Calculated properties

## monoclinic Zr₂SnWS₆Se₂ (No. 8)
PET-MAD-S 1.6 (machine-learned potential) results
remark: doubtful: it includes the strain energy of another functional's geometry
mixing energy relative to ZrSnS₃Se and ZrWS₃Se in the Pm structure: 5.254 meV atom⁻¹